{"compound": "Zr3Pt4Sb4", "space_group": "I-42m", "system": "neutral Sb-on-Zr antisite (site 1 of 2), 33-atom cell, from the pure elements", "method": "r2SCAN+SOC", "remark": "doubtful: it includes the strain energy of another functional's geometry", "formation energy E_f [eV]": 3.45}
{"compound": "tetragonal Ba4SbTe2Br", "space_group": "I4/mmm", "system": "neutral Sb on the Te site (SbTe), pure-element reservoirs, 40-atom supercell", "method": "DFT-PBEsol", "formation energy E_f [eV]": 2.09}
{"compound": "monoclinic GaIn3As4", "space_group": "Pm", "system": "neutral interstitial As (As_i), pure-element reservoirs, 32-atom supercell", "method": "DFT-r2SCAN", "formation energy E_f [eV]": 2.23}
{"compound": "monoclinic AgMgCsSe2", "space_group": "C2/m", "system": "neutral missing Se atom (VSe), pure-element reservoirs, 30-atom supercell", "method": "BLYP", "remark": "doubtful: it includes the strain energy of another functional's geometry", "formation energy E_f [eV]": 2.41}
{"compound": "monoclinic MnV3O8", "space_group": "C2", "system": "neutral missing vanadium atom (Va_V) (site 2 of 2), pure-element reservoirs, 24-atom supercell", "method": "DFT-HSE06", "remark": "not the ground state; doubtful: it includes the strain energy of another functional's geometry", "formation energy E_f [eV]": 10.73}
{"compound": "Zr2Nb", "space_group": "P4/nmm", "system": "neutral Zr-on-Nb antisite, 24-atom cell, Nb-rich", "method": "r2SCAN+SOC", "remark": "doubtful: it includes the strain energy of another functional's geometry", "formation energy E_f [eV]": 0.21}
{"compound": "orthorhombic PtHfGe", "space_group": "Pnma", "system": "neutral H interstitial (H_i), pure-element reservoirs, 24-atom supercell", "method": "WC", "remark": "doubtful: it includes the strain energy of another functional's geometry", "formation energy E_f [eV]": 0.34}
{"compound": "rhombohedral La8GeSe4S3", "space_group": "R-3m", "system": "neutral missing La atom (VLa) (next to 3 S and 3 Se), pure-element reservoirs, 32-atom supercell", "method": "vdW-DF3-opt2", "remark": "doubtful: it includes the strain energy of another functional's geometry", "formation energy E_f [eV]": 2.55}
{"compound": "Sr2Au3CuGa4", "space_group": "C222", "system": "neutral Au vacancy (4-fold site), 30-atom cell, from the pure elements", "method": "vdW-DF2", "remark": "doubtful: it includes the strain energy of another functional's geometry", "formation energy E_f [eV]": -0.18}
{"compound": "tetragonal PdMnP", "space_group": "P4/nmm", "system": "neutral missing Mn atom (VMn), pure-element reservoirs, 24-atom supercell", "method": "DFT-r2SCAN", "formation energy E_f [eV]": 1.26}
{"compound": "tetragonal BiCu2AgF8", "space_group": "I-4", "system": "neutral Ag on the Cu site (AgCu) (site 2 of 2), pure-element reservoirs, 24-atom supercell", "method": "SevenNet-l3i5 (machine-learned potential)", "formation energy E_f [eV]": 0.88}
{"compound": "trigonal In4P3As", "space_group": "P3m1", "system": "neutral P on the As site (PAs), pure-element reservoirs, 32-atom supercell", "method": "DFT-r2SCAN", "formation energy E_f [eV]": -0.01}
{"compound": "trigonal AlTa2Zr3C2", "space_group": "P3m1", "system": "neutral missing Zr atom (VZr) (site 2 of 3), pure-element reservoirs, 32-atom supercell", "method": "DFT-PBEsol", "formation energy E_f [eV]": 5.59}
{"compound": "hexagonal HfSc2B6", "space_group": "P6/mmm", "system": "neutral missing B atom (VB), pure-element reservoirs, 27-atom supercell", "method": "AM05", "remark": "doubtful: it includes the strain energy of another functional's geometry", "formation energy E_f [eV]": 3.86}
{"compound": "tetragonal CoUAs2", "space_group": "P4/nmm", "system": "neutral N interstitial (N_i), pure-element reservoirs, 32-atom supercell", "method": "DFT (LDA)", "remark": "doubtful: it includes the strain energy of another functional's geometry", "formation energy E_f [eV]": 0.17}
{"compound": "monoclinic Al5TaTi4", "space_group": "P2/m", "system": "neutral Ta on the Ti site (TaTi) (next to 8 Al and 4 Ti), pure-element reservoirs, 30-atom supercell", "method": "DFT-HSE06", "remark": "doubtful: it includes the strain energy of another functional's geometry", "formation energy E_f [eV]": 0.21}
{"compound": "SnZnSeTe", "system": "neutral Sn-on-Zn antisite in a sheet, 36-atom cell, from the pure elements", "method": "DFT-HSE06", "remark": "doubtful: it includes the strain energy of another functional's geometry", "formation energy E_f [eV]": 1.15}
{"compound": "orthorhombic W3VN4", "space_group": "Pmm2", "system": "neutral missing W atom (Va_W) (site 2 of 3), pure-element reservoirs, 32-atom supercell", "method": "DFT-HSE06", "remark": "doubtful: it includes the strain energy of another functional's geometry", "formation energy E_f [eV]": -2.71}
{"compound": "trigonal Nb2Ba3LiO9", "space_group": "P-3m1", "system": "neutral He interstitial (He_i), pure-element reservoirs, 30-atom supercell", "method": "r2SCAN+D3(BJ)-ATM", "remark": "doubtful: the cells may differ in a second way, such as a distortion that only some of them made, so their differences needn't come from the stated change", "formation energy E_f [eV]": 0.00}
{"compound": "monoclinic Ga2Sr3As4", "space_group": "C2/c", "system": "neutral missing Ga atom (VGa), pure-element reservoirs, 36-atom supercell", "method": "r2SCAN+D3(BJ)", "remark": "doubtful: it includes the strain energy of another functional's geometry", "formation energy E_f [eV]": 3.22}
{"compound": "monoclinic MoW2ZrS8", "space_group": "Cm", "system": "neutral Li interstitial (Li_i), pure-element reservoirs, 24-atom supercell", "method": "r2SCAN+SOC", "remark": "doubtful: it includes the strain energy of another functional's geometry", "formation energy E_f [eV]": -2.26}
{"compound": "K2ZnBr4", "space_group": "P21/m", "system": "neutral Zn vacancy, 28-atom cell, from the pure elements", "method": "TM", "remark": "doubtful: it includes the strain energy of another functional's geometry", "formation energy E_f [eV]": 4.21}
{"compound": "TaSn2", "space_group": "I4/mcm", "system": "neutral Sn-on-Ta antisite, 24-atom cell, Sn-rich", "method": "PET-MAD-S 1.6 (machine-learned potential)", "formation energy E_f [eV]": 0.69}
{"compound": "monoclinic Mg2BrI3", "space_group": "Pm", "system": "neutral missing I atom (VI) (site 1 of 3), pure-element reservoirs, 24-atom supercell", "method": "MACE-MPA-0+D3(BJ) (machine-learned potential)", "formation energy E_f [eV]": 2.70}
{"compound": "triclinic Ga3Zn7", "space_group": "P-1", "system": "neutral Zn on the Ga site (ZnGa) (10-fold site), 30-atom cell, Ga-rich growth conditions", "method": "DFT-r2SCAN", "formation energy E_f [eV]": -0.18}
{"compound": "cubic W5Nb11", "space_group": "Pm-3m", "system": "neutral C interstitial (C_i), 32-atom cell, W-rich growth conditions", "method": "DFT-HSE06", "remark": "doubtful: it includes the strain energy of another functional's geometry", "formation energy E_f [eV]": -0.87}
{"compound": "tetragonal Pt2RhY", "space_group": "P4/mmm", "system": "neutral missing Y atom (VY), pure-element reservoirs, 32-atom supercell", "method": "DFT-r2SCAN", "formation energy E_f [eV]": 5.29}
{"compound": "hexagonal ZnMn3C2", "space_group": "P6_3/mmc", "system": "neutral missing Mn atom (VMn) (3-fold site), pure-element reservoirs, 48-atom supercell", "method": "DFT-r2SCAN", "remark": "doubtful", "formation energy E_f [eV]": 2.76}
{"compound": "trigonal MoTa2", "space_group": "P-3m1", "system": "neutral Ta on the Mo site (TaMo), 36-atom cell, Ta-rich growth conditions", "method": "PET-OMAD-S (machine-learned potential)", "formation energy E_f [eV]": -0.08}
{"compound": "orthorhombic Sn2Si2CGe3", "space_group": "Cmm2", "system": "neutral missing Si atom (VSi) (next to 1 C), pure-element reservoirs, 32-atom supercell", "method": "DFT-r2SCAN", "formation energy E_f [eV]": 3.00}
{"compound": "triclinic Zn11NiHf", "space_group": "P-1", "system": "neutral missing Zn atom (VZn) (next to 1 Hf, 1 Ni and 12 Zn), pure-element reservoirs, 26-atom supercell", "method": "r2SCAN+SOC", "formation energy E_f [eV]": 1.14}
{"compound": "orthorhombic AlIn3N4", "space_group": "Pmn2_1", "system": "neutral missing N atom (VN) (site 1 of 4), pure-element reservoirs, 32-atom supercell", "method": "r2SCAN+D3(BJ)-ATM", "formation energy E_f [eV]": 1.88}